- alpha-titanium(III) oxide, substitutional Mg impurity at the Ti site (MgTi), 1 out of 16: DFT (PBEsol) DOS within ~0.4 eV of EF 0.491 states/eV per atom
- Cu4AgCa2As3 (C222), substitutional Si impurity at the As site (SiAs) (4-fold site), 1 out of 9: DFT (PBEsol) DOS within ~0.4 eV of EF 0.316 states/eV per atom
- Hf3C2Sb (P6_3/mmc): DFT (PBEsol) DOS within ~0.4 eV of EF 0.333 states/eV per atom
- Ti3Zr4N7 (P-1), neutral Ti-on-Zr antisite (TiZr) (site 1 of 2), 28-site supercell: MS2 DOS within ~0.4 eV of EF 0.395 states/eV per atom
- NbHf2S3Te3 (P3m1), neutral Hf vacancy (VHf) (next to 6 S), 36-site supercell: DFT-LDA DOS within ~0.4 eV of EF 0.600 states/eV per atom
- TaMoS3Se (P3m1), Bi substituting for Se (next to 3 Ta), 1 in 6: HSE06+D3(BJ) DOS within ~0.4 eV of EF 0.267 states/eV per atom
- LaTa2N4 (Cmcm), Lu substituting for La, 1 in 6: hybrid DFT (HSE06) DOS within ~0.4 eV of EF 0.133 states/eV per atom
- Al3Ti6C2N (P6_322): rMS-RPBEl DOS within ~0.4 eV of EF 0.400 states/eV per atom, mixing energy relative to Ti2AlN and Ti2AlC in the P63/mmc structure -11.99 meV per atom
- orthorhombic strontium molybdate(IV): hybrid DFT (HSE06) DOS within ~0.4 eV of EF 0.273 states/eV per atom
- Ga4AuAgLa2 (Amm2): DFT (r2SCAN) DOS within ~0.4 eV of EF 0.360 states/eV per atom, G_Hill 41.76 GPa, Hill Young's modulus EH 106.4 GPa, mixing energy relative to LaAuGa2 and LaAgGa2 in the Cmcm structure 3.217 meV per atom, Poisson's ratio from the Hill-averaged bulk and shear moduli 0.274, polycrystalline P-wave velocity 3.984 km s⁻¹
- CaPd12Sn3 (P4/mmm), Au substituting for Pd (site 2 of 5), 8.33% Au: DFT (r2SCAN) DOS within ~0.4 eV of EF 0.325 states/eV per atom
- PdYMg2 (Cmcm), substitutional Pt impurity at the Pd site (PtPd), 1 out of 6: DFT (r2SCAN) DOS within ~0.4 eV of EF 0.527 states/eV per atom